Calculated properties

We ran r2SCAN+rVV10 on K2YSbSe4 [P2/m] and found that its average volume per atom is 29 Å3/atom. When Ca2Rh2Zn [C2/c] is calculated with r2SCAN, the average volume per atom is 20 Å3/atom. We ran r2SCAN on Sc2TcRu3 [P63/mmc] and found that its average volume per atom is 16 Å3/atom. We ran r2SCAN on Hf5Si3 [P6_3/mcm] and found that its average volume per atom is 18 Å3/atom.